When the (110) surface of ZrGeTe4 [Cmc21] (11.6 Å film) is calculated with PBE0@PBE, the theoretical minimum direct band gap is 1.733 eV.
We ran r2SCAN on the point defect Ag$_{Mg}$ in ordered Mg$_{0.5}$Zn$_{0.5}$O [Pmc2$_1$] (1 in 8) and found that its energy of substitution is 6.71 eV.